{"compound": "FeCo2Ni", "space_group": "Fm-3m", "method": "DFT (r2SCAN)", "maximum atomic magnetic moment μ_max [Bohr magnetons]": 2.94, "spontaneous magnetization [T]": 1.87, "magnitude of the spin polarization at the Fermi level [%]": 59, "energy change from FM to the most stable non-FM ordering [meV per magnetic atom]": 197}
{"compound": "Fe2 Li1 Ni3 Sb3", "space_group": "Imm2, #44", "method": "DFT (r2SCAN)", "maximum atomic magnetic moment μ_max [Bohr magnetons]": 3.28, "spontaneous magnetization [T]": 0.63, "magnitude of the spin polarization at the Fermi level [%]": 94, "energy change from FM to the most stable non-FM ordering [meV per magnetic atom]": 31}
{"compound": "FeSe", "space_group": "I-4m2", "method": "r2SCAN+rVV10", "maximum atomic magnetic moment μ_max [Bohr magnetons]": 3.21, "spontaneous magnetization [T]": 0.00, "energy change from FM to the most stable non-FM ordering [meV per magnetic atom]": -288}
{"compound": "Fe1 La2 Rh1 Te6", "space_group": "P2₁/c, #14", "method": "r2SCAN+rVV10", "maximum atomic magnetic moment μ_max [Bohr magnetons]": 3.28, "spontaneous magnetization [T]": 0.00, "magnitude of the spin polarization at the Fermi level [%]": 0.00, "energy change from FM to the most stable non-FM ordering [meV per magnetic atom]": -72}
{"compound": "MnCoGe2", "space_group": "P21/m", "method": "DFT (r2SCAN)", "maximum atomic magnetic moment μ_max [Bohr magnetons]": 3.43, "spontaneous magnetization [T]": 0.00, "magnitude of the spin polarization at the Fermi level [%]": 0.00, "energy change from FM to the most stable non-FM ordering [meV per magnetic atom]": -8}
{"compound": "Fe6 Ge1 O8", "space_group": "R3̄, #148", "method": "r2SCAN+U", "maximum atomic magnetic moment μ_max [Bohr magnetons]": 3.43, "spontaneous magnetization [T]": 0.00, "energy change from FM to the most stable non-FM ordering [meV per magnetic atom]": -35}
{"compound": "Mg12 Ni3 O16", "space_group": "I4/mmm, #139", "method": "r2SCAN+U", "maximum atomic magnetic moment μ_max [Bohr magnetons]": 1.52, "spontaneous magnetization [T]": 0.00, "energy change from FM to the most stable non-FM ordering [meV per magnetic atom]": -14}
{"compound": "Mn3 S5 Zr1", "space_group": "P2/c, #13", "method": "r2SCAN+rVV10", "maximum atomic magnetic moment μ_max [Bohr magnetons]": 4.29, "spontaneous magnetization [T]": 0.00, "energy change from FM to the most stable non-FM ordering [meV per magnetic atom]": -107}
{"compound": "Li5 Ni6 O9", "space_group": "P1, #1", "method": "r2SCAN+U", "maximum atomic magnetic moment μ_max [Bohr magnetons]": 1.68, "spontaneous magnetization [T]": 0.20, "energy change from FM to the most stable non-FM ordering [meV per magnetic atom]": -20}
{"compound": "PbNiO3", "space_group": "R-3", "method": "r2SCAN+U", "maximum atomic magnetic moment μ_max [Bohr magnetons]": 1.70, "spontaneous magnetization [T]": 0.00, "energy change from FM to the most stable non-FM ordering [meV per magnetic atom]": -4}
{"compound": "Fe2 Ga2 Ge3", "space_group": "P4̄m2, #115", "method": "DFT (r2SCAN)", "remark": "the magnetic order is undecided", "maximum atomic magnetic moment μ_max [Bohr magnetons]": 2.73, "spontaneous magnetization [T]": 0.48, "magnitude of the spin polarization at the Fermi level [%]": 32, "energy change from FM to the most stable non-FM ordering [meV per magnetic atom]": 0.0}
{"compound": "Cr1 Hf3 V8", "space_group": "P3m1, #156", "method": "DFT (r2SCAN)", "remark": "the magnetic order is undecided", "maximum atomic magnetic moment μ_max [Bohr magnetons]": 3.18, "spontaneous magnetization [T]": 0.00, "magnitude of the spin polarization at the Fermi level [%]": 0.00}
{"compound": "Co2 Fe1 Zn1", "space_group": "Fm3̄m, #225", "method": "DFT (r2SCAN)", "maximum atomic magnetic moment μ_max [Bohr magnetons]": 2.89, "spontaneous magnetization [T]": 1.42, "magnitude of the spin polarization at the Fermi level [%]": 65, "energy change from FM to the most stable non-FM ordering [meV per magnetic atom]": 106}
{"compound": "C2 Fe2 Ti1 Zn1", "space_group": "P6₃/mmc, #194", "method": "DFT (r2SCAN)", "maximum atomic magnetic moment μ_max [Bohr magnetons]": 1.33, "spontaneous magnetization [T]": 0.00, "magnitude of the spin polarization at the Fermi level [%]": 0.00, "energy change from FM to the most stable non-FM ordering [meV per magnetic atom]": -33}
{"compound": "Cu3 O4 Ru1", "space_group": "P1̄, #2", "method": "DFT (r2SCAN)", "maximum atomic magnetic moment μ_max [Bohr magnetons]": 0.57, "spontaneous magnetization [T]": 0.00, "magnitude of the spin polarization at the Fermi level [%]": 95}
{"compound": "F6 La1 Mn1", "space_group": "Pnma, #62", "method": "r2SCAN+U", "maximum atomic magnetic moment μ_max [Bohr magnetons]": 3.26, "spontaneous magnetization [T]": 0.00, "energy change from FM to the most stable non-FM ordering [meV per magnetic atom]": -25}